{"compound": "a free-standing (100) film of 6 cation layers cut from rutile (P42/mnm) TiO2", "system": "2×2 cell, with 1 NH3 taken up on each face per 54 Å² cell", "method": "one-shot HSE06 on r²SCAN+rVV10 orbitals and geometries", "remark": "not checked against measurements; sensitive to the arrangement of H; the k-mesh can miss a band edge", "ionisation energy (mean of both faces) [eV]": 7.37}
{"compound": "amorphous In-Ga-Zn-O (In:Ga:Zn = 1:3:2)", "system": "O atom (neighbours Ga at 1.83 Å (which has 4 O), Zn at 1.98 Å (4 O), Zn at 2.15 Å (4 O); 2.41 Å from the defect) at interstitial H (charge 0; as H on metal; nearest metals Zn at 1.7 Å, Zn at 1.9 Å, Zn at 2.7 Å, In at 2.8 Å and Zn at 2.8 Å)", "method": "DFT (r2SCAN)", "remark": "a learned potential made the glass; this form is never the stable one in HSE06", "net s spin on the atom (in its PAW sphere) [electrons]": 0.005, "net p spin on the atom (in its PAW sphere) [electrons]": 0.095}
{"compound": "gas-phase ion-pair formation e⁻ + SiMe2(NMe2)2 → SiMe2(NMe2)⁺ + NMe2⁻ + e⁻", "method": "ωB97M-V//ωB97X-D3(BJ)", "remark": "not checked against measurements", "thermochemical threshold energy at 0 K [eV]": 9.01}
{"compound": "the second transition state in the aqueous cleavage of the Si-N bond of Si(NH2)3-NHBH2 (a cluster model of SiBN) by HF with H3O⁺", "system": "3 further explicit waters, etchant at 1 mol/L, its parts already together, associative path; at this point: H transfer", "method": "B3LYP-D4/C-PCM", "Si-N distance (bond to the leaving group) [Å]": 1.752, "magnitude of the imaginary frequency [cm-1]": 494}